First-principles data

FeCuNaF$_6$ in C2/c; DFT-PBE; net spin moment: 0.44 μB per atom
Fe$_2$O$_3$ in Pbca; r²SCAN+U; bulk modulus: 208 GPa; vs experiment: Fe2O3 (R-3c): bulk modulus = 227 GPa
Al$_4$NiSc in Cmcm; DFT-PBE; theoretical bandgap energy: 0.00 eV
BiHf$_2$ in I4/mmm; DFT-PBE; mean atomic volume: 24.1 Å³/atom
FeLi$_2$OSe in I4/mmm; DFT-r2SCAN; net spin moment: 0.00 μB per atom
Lu$_4$Pr$_2$O$_9$ in C2/m; DFT-PBE; mean atomic volume: 14.3 Å³/atom
rhombohedral Al$_4$C$_3$; diffusion Monte Carlo on cohesion (with LDA's fixed nodes); DMC cohesive energy: 5.53 eV atom⁻¹
Yb$_2$TlF$_6$ in I$\bar{4}$2m; DFT-r2SCAN; theoretical bandgap energy: 0.00 eV
B$_6$S in R$\bar{3}$m; DFT-r2SCAN; enthalpy of formation: -0.28 eV atom⁻¹
Ir$_2$Ta$_3$Si$_3$ in Cmcm; DFT-PBE; enthalpy of formation: -0.67 eV atom⁻¹
CsCd2Se3 in P1; r²SCAN+rVV10; mean atomic volume: 32.9 Å³/atom
Lu$_3$LaO$_6$ in R3; r²SCANh; net spin moment: 0.00 μB per atom
ZnTl$_4$Rb$_4$O$_5$ in I$\bar{4}$; HSE06, on r²SCAN+rVV10's cells; HSE06 band gap volume deformation potential: 3.23 eV; HSE06 bandgap pressure coefficient dE_g/dP: -205.0 meV per GPa
CrFe$_3$O$_6$ in R$\bar{3}$; r²SCAN+U; maximum magnetic moment on an individual atom: 3.91 Bohr magnetons; magnetisation μ$_{0M}$: 0.23 T; FM stabilisation energy against the most favourable competing order: -200 meV per magnetic atom
PbVO$_4$B in Pnma; DFT-r2SCAN; theoretical minimum vertical gap between the valence and conduction bands: 0.80 eV
Si7O2N7H3 in P1; DFT-r2SCAN; mean atomic volume: 12.7 Å³/atom
LaCl$_2$F in P6$_3$/mmc; optB86b-vdW; enthalpy of formation: -3.19 eV atom⁻¹
AgAsS$_2$ in Cc; DFT-r2SCAN; mass density: 4.80 g/cm³; cohesion energy: 3.06 eV atom⁻¹; vs experiment: AgAsS2 (smithite, C2/c): density = 4.88 g/cm³ (directly measured on mineral)
GaEu$_2$O$_4$ in I4/mmm; r²SCAN+rVV10; bulk modulus: 170 GPa
BeRuS2 in P3m1; r²SCANh; theoretical minimum vertical gap between the valence and conduction bands: 1.84 eV; mass density: 4.91 g/cm³; ΔE vs. competing phases: 197 meV atom⁻¹
PdBa$_2$F$_6$ in Cmce; DFT-r2SCAN; net spin moment: 0.00 μB per atom
HfCo4Ge2 in P42/mnm, no spin; DFT-PBE; mean atomic volume: 13.1 Å³/atom
VNb$_2$O$_6$ in P4$_2$/mnm; r²SCAN+rVV10; mean atomic volume: 11.3 Å³/atom
CuPbO$_2$ in Imma; DFT-r2SCAN; maximum magnetic moment on an individual atom: 0.55 Bohr magnetons; magnetisation μ$_{0M}$: 0.00 T; FM stabilisation energy against the most favourable competing order: -79.5 meV per magnetic atom